Calculated properties

Compound	System	Method	Remark	T$_{max}$ of the ALD window (temperature scan from 50 to 400 °C) [°C]
Ru(acac)2(CO)$_2$/N$_2$O thermal ALD process for Ru on Ru(0001)	doses: 10 Pa for 2 s then 100 Pa for 10 s, with 5 s purges, acac: acetylacetonate	a mean-field microkinetic model on r2SCAN+rVV10//rev-vdW-DF2 (worse than guessing on published processes)	this model missed its lab check; the model has no sink for the precursor's carbon, so any that stays limits growth; no sign that the precursor is stable	400